Simulation summary

transition-state theory on r2SCAN+rVV10 gives the reaction aniline → C6H6N* + H* (by C-H scission) on Co(0001) with 1 ML of H in fcc hollow sites (surface cell area 0.84 nm², p = 10 Pa) (remark: this method missed its lab check on sticking probabilities; with estimated vibrations) a base-10 logarithm of the Arrhenius A factor for reaction from the adsorbed precursor state in s⁻¹ at 250 °C of 11.6 and a decadic logarithm of the rate coefficient in s⁻¹ for reaction out of the adsorbed state at 250 °C of -8.9.
DD-PBE0 on HSE06 geometries gives interstitial Ti in monoclinic HfO2 (P21/c) (charge +1, spin 1/2, about Ci symmetry, nucleus: Hf with 7 O at 2.03 to 2.24 Å, 3.3 Å from the atom with the most spin, mean of 2 alike) an atomic spin population (Voronoi partitioning) of 0.001 electrons.
HSE06 on r2SCAN geometries predicts that an O atom (bonded to 2 In and 2 Zn at 1.92 to 2.20 Å) in amorphous In-Zn-O with In:Zn = 1:5 (undefected host, quenched structure no. 1) (remark: such values missed their lab check; a learned potential made the glass) has an oxygen-17 quadrupolar coupling C_Q of -2.97 MHz.
PBE0-D3(BJ) on r2SCAN+rVV10 geometries gives the reaction Si-O + HF → Si-F + H-O of one molecule with one Si-O bond in bond-switching model of amorphous SiO2 at normal density (for one representative 1.61 Å Si–O bond, attacked Si coordinated by 4 O, leaving O by 2 Si, Si–O–Si angle 141°) (remark: the glass is a bond-switching model; the highest of 2 saddles) a computed Γ-point band gap of the cell at the transition state of 7.98 eV.
scalar-relativistic r2SCAN gives an isolated pair of neutral N and Sb atoms (lowest electronic state found, spin-unrestricted) a ⟨S²⟩ at 0.45 Å of 2.01, a ⟨S²⟩ at 0.5 Å of 2.01, a ⟨S²⟩ at 0.6 Å of 2.00, a ⟨S²⟩ at 0.7 Å of 2.01, a ⟨S²⟩ at 0.8 Å of 2.01 and a ⟨S²⟩ at 0.9 Å of 2.01.
GGA-PBEsol predicts that charge-compensated Ca-doped HfO2, space group Pbcn (No. 60), 3.12% cation-site doping, 1.56% of O sites vacant (epitaxially strained to the (001) plane of the polar phase at -3% biaxial strain, in its own lowest-energy orientation, single Hf31CaO63 SQS) (remark: not checked against measurements) has a minimum pseudocubic lattice parameter of 4.870 angstrom, a pseudocubic lattice parameter bpc, with apc ≤ bpc ≤ cpc of 5.075 angstrom and a longest pseudocubic lattice constant of 5.784 angstrom.
ωB97M-V/C-PCM//B3LYP-D4 gives Ge–Si bond oxidation in Ge(SiH3)(OH)2-SiH3 (SiGe model cluster) by aqueous HO2⁻ (1 M etchant solution, multistep oxidation mechanism, no additional H₂O modeled explicitly) (remark: this method missed its lab check; the change with temperature is unreliable; with so few waters the separated reactants lie too high, so the etchant seems too reactive; ωB97M-V's barriers for Ge and SiGe are far above those from measured etch rates) a log₁₀(k_TST/s⁻¹) per bond (80 °C, [etchant] = 1 M) of 6.8.
r2SCAN+rVV10 gives Mo in an interstitial position in zinc telluride ZnTe (F-43m) a nearest-neighbour distance dNN of Mo (neighbour: Zn), charge +3 of 2.84 angstrom, a nearest-neighbour distance dNN of Mo (neighbour: Zn), charge +1 of 2.66 angstrom and a nearest-neighbour distance dNN of Mo (neighbour: Zn), charge 0 of 2.66 angstrom.
r²SCAN gives an O atom (bonded to 1 In and 3 Zn; 3.22 Å from the defect) at an O vacancy (charge +2; the missing O was bonded to 1 In and 3 Zn; nearest metals In at 1.6 Å, Zn at 2.5 Å, Zn at 2.5 Å, Zn at 2.7 Å and Ga at 3.0 Å) in amorphous In-Ga-Zn oxide (In:Ga:Zn = 1:1:4) (remark: such values missed their lab check; a learned potential made the glass) an oxygen-17 quadrupolar coupling C_Q of -2.48 MHz and an EFG asymmetry parameter η of 0.82.
r²SCAN predicts that substitutional F at the O site in a-InGaZnO with In:Ga:Zn = 1:2:1 (charge +1, as a fluoride ion, with F bonded to Zn at 2.00 Å, Zn at 2.05 Å, In at 2.14 Å) (remark: a learned potential made the glass) has a maximum harmonic wavenumber ν̃_max of the defect atoms, host held fixed of 400 cm-1 and an atoms-in-molecules (AIM) charge on that fluorine atom of -0.77 e.
DD-PBE0 predicts that substitutional N on the O site in amorphous In-Ga-O (In:Ga = 1:1) (EF at the conduction band edge, referenced to half the total energies of N2 and O2) (remark: a learned potential made the glass; not checked against measurements, and a related check on crystals missed) has a standard deviation of the defect formation energy across sites (q = +1) of 0.60 eV and a standard deviation of the defect formation energy across sites (q = -1) of 0.34 eV.
rev-vdW-DF2 gives substitutional Hf on one Si site 0.5 Å below the Si-terminated (112) surface of tetragonal MoSi2 (remark: this method missed its lab check on pure metals) a formation energy of substitutional Hf on the Si site (referenced to the elemental solids) of 0.13 eV and a segregation energy relative to the equivalent site 4.4 Å below the surface (negative if this site is favored) of -0.94 eV.
PBE0-D3(BJ)//ωB97X-D3(BJ) predicts that the dissociative attachment of a free electron to IrO2I2 (gas phase, products IrO2I⁻ and I) (remark: not checked against measurements) has a minimum energy thermochemically required for the reaction at 0 K of -1.85 eV.
HSE predicts that a Ca-on-Si substitution in 3C-SiC (F-43m) (remark: a charge may not be stable; a further charge may be stable) has an upper limit of the stable charge-state range of 1 e.
r2SCAN with HSE06 band edges predicts that H in an interstitial position in ordered PbZr0.5Ti0.5O3 (R3m) (remark: a lower state may be missing; the host's gap is unsure) has a transition level ε(-/+) measured from the VBM of 3.13 eV and a transition level ε(-/+) measured down from the CBM of 0.75 eV.
HSE06 on r2SCAN geometries gives Zr-doped InGaZnO4 (R3m, 25% of Zn sites substituted, 3.1×10²¹ cm⁻³) (crystalline, Ga and Zn in distinct layers, ordered neutral dopants, lattice constants fixed at pristine r2SCAN values, SOC neglected) (remark: this method missed its lab check) a conductivity effective mass along c (pristine host, rigid-band model, same electron density) of 1.05 mₑ and a basal-plane (⊥ c) electron conductivity mass of the pristine host under equivalent rigid-band n-type doping of 0.673 mₑ.